L12 TiCo3 in Pm-3m, +1.2% biaxial strain in the (110) plane / r2SCAN (remark: doubtful) / ρ: 7.966 g/cm^3 / mean distance to the closest neighbouring atom: 2.514 Å / shortest Co nearest-neighbour distance: 2.514 Å / first-shell Co bond distance (max.): 2.566 Å / perpendicular strain ε_⊥ along the (110) normal: -0.841 %
triclinic Mg5HgS2Se2Te2 in P1, No. 1 / HSE06 / ρ: 3.992 g/cm^3 / mean distance to the closest neighbouring atom: 2.541 Å / unit-cell parameter a: 7.394 Å / b: 7.396 Å / c lattice constant: 7.418 Å / mean bond length between the Hg site and its 4 nearest neighbours: 2.683 Å
monoclinic Zr2Pd in C2/m, No. 12 / r2SCAN / ρ: 7.985 g/cm^3 / mean distance to the closest neighbouring atom: 2.900 Å / unit-cell parameter a: 11.30 Å / b: 3.335 Å / c lattice constant: 3.336 Å / cell angle beta (conventional cell): 107.2 deg [experiment: Zr2Pd (amorphous): density 7.84 g/cm³ (melt-spun metallic glass, nominal composition)]
hexagonal Zr2GaC in P63/mmc, No. 194 / r2SCAN / ρ: 6.449 g/cm^3 / mean distance to the closest neighbouring atom: 2.471 Å / unit-cell parameter a: 3.333 Å / c lattice constant: 14.14 Å / mean bond length between the Zr site and its 3 nearest neighbours: 2.303 Å
orthorhombic AgCuO2 in Pmna, No. 53 / PBEsol / ρ: 6.858 g/cm^3 / mean distance to the closest neighbouring atom: 1.962 Å / unit-cell parameter a: 5.183 Å / shortest Ag nearest-neighbor distance: 2.164 Å
hexagonal LaNiAs in P63/mmc, No. 194 / PBEsol / ρ: 7.593 g/cm^3 / mean distance to the closest neighbouring atom: 2.627 Å / unit-cell parameter a: 4.118 Å / c lattice constant: 8.116 Å / mean bond length between the As site and its 3 nearest neighbours: 2.378 Å
trigonal ordered HgSn0.25Ge0.75S in P3m1, No. 156 / PBEsol / ρ: 7.669 g/cm^3 / mean distance to the closest neighbouring atom: 2.673 Å / unit-cell parameter a: 7.766 Å / c lattice constant: 5.253 Å / mean bond length between the Ge site and its 6 nearest neighbours: 2.738 Å
ZrW5N6 in P-3m1 / r2SCAN / ρ: 14.43 g/cm^3 / mean distance to the closest neighbouring atom: 2.154 Å / unit-cell parameter a: 3.261 Å / c lattice constant: 13.68 Å / mean bond length between the W site and its 6 nearest neighbours: 2.184 Å